Computed values

1. amorphous InGaZnO4 with a low mass density of 4.75 g cm⁻³, O atom (neighbours Ga at 1.84 Å (which has 4 O), Zn at 1.98 Å (4 O), In at 2.11 Å (5 O); 3.14 Å from the defect) at an O vacancy (charge +2; the missing O was bonded to 2 In and 1 Ga; nearest metals In at 2.2 Å, Ga at 2.3 Å, Zn at 2.8 Å and In at 3.3 Å): r2SCAN with half a core hole (remark: such values missed their lab check; a learned potential made the glass; includes a lasting rearrangement of the glass) O K-edge XANES onset shift (same atom, with defect minus without) 0.10 eV, O K-edge XANES centroid shift (same atom, with defect minus without) -0.36 eV
2. amorphous oxide of In and Ga in the atomic ratio 3:1, O atom (neighbours Ga at 1.83 Å (which has 4 O), In at 2.09 Å (5 O), In at 2.15 Å (5 O); 3.02 Å from the defect) at an O vacancy (charge 0; the missing O was bonded to 3 In and 1 Ga; nearest metals Ga at 1.5 Å, In at 1.8 Å, In at 2.4 Å, In at 3.3 Å and Ga at 3.3 Å): LAK with a full core hole on r2SCAN geometries (remark: such values missed their lab check; a learned potential made the glass) O K-edge XANES onset shift (same atom, with defect minus without) -0.65 eV, O K-edge XANES centroid shift (same atom, with defect minus without) 0.02 eV
3. amorphous phase of In-Ga-Zn-O with 4:2:3 cation stoichiometry, O atom (of a hydroxyl; neighbours In at 2.08 Å (which has 6 O), In at 2.18 Å (5 O), Zn at 2.27 Å (5 O); H at 1.010 Å; 1.01 Å from the defect) at interstitial H (charge +1; as a hydroxyl; nearest metals Zn at 2.5 Å, Zn at 2.5 Å, In at 2.5 Å, Ga at 2.8 Å and Ga at 2.8 Å): r2SCAN with a full core hole (remark: such values missed their lab check; a learned potential made the glass) O K-edge XANES onset shift (same atom, with defect minus without) 1.15 eV, O K-edge XANES centroid shift (same atom, with defect minus without) 1.17 eV
4. amorphous phase of In-Ga-Zn-O with 1:1:4 cation stoichiometry, O atom (of a hydroxyl; neighbours Ga at 1.90 Å (which has 4 O), Zn at 2.04 Å (4 O); H at 0.981 Å; 0.98 Å from the defect) at interstitial H (charge +1; as a hydroxyl; nearest metals Ga at 2.4 Å, Zn at 2.6 Å, In at 2.6 Å, Ga at 3.1 Å and Ga at 3.5 Å): r2SCAN with half a core hole (remark: such values missed their lab check; a learned potential made the glass) O K-edge XANES onset shift (same atom, with defect minus without) 2.32 eV, O K-edge XANES centroid shift (same atom, with defect minus without) 1.39 eV